Simulation summary

Pb3SnS4 (space group C2/m); HISS; volume: 25.9 Å³ per atom
RhCu2Zn3 (space group P4/mmm); HISS; computed band gap: 0.00 eV
SrZn2AgGa (space group I4mm); HSEsol; computed band gap: 0.00 eV
orthorhombic Sc2NiAl (space group Pmm2, no. 25); PET-OMat-S (machine-learned potential); volume: 17.8 Å³ per atom